When a boron-on-nitrogen antisite defect in c-BN (charge +3, spin 1/2, about C1 symmetry, nucleus: B with 4 N at 1.54 to 1.55 Å, 3.53 Å from the atom with the most spin) is calculated with HSE (remark: this charge is never the stable one; in a test radical the isotropic part was over 25% off the all-electron value), the principal ¹¹B hyperfine coupling constant of smallest magnitude is 12.7 MHz, the boron-11 HFC principal value (second largest in magnitude) is 12.8 MHz, the boron-11 HFC principal value (largest in magnitude) is 25.0 MHz and the part of the ¹¹B hyperfine constant a_iso due to core-electron spin polarization is -3.52 MHz.